Simulation summary

Compound	Space group	System	Method	Adsorption energy of atomic chlorine with the structure optimized and evaluated by a machine-learning potential [eV]	OH adsorption energy from relaxation with a machine-learned potential [eV]	Adsorption energy difference E_ads(Cl) − E_ads(OH) from MLIP relaxations [eV]
NiRuAl2	Fm-3m	(110) surface	learned potential, on a structure that it relaxed and DFT didn't	-1.32	-0.91	-0.41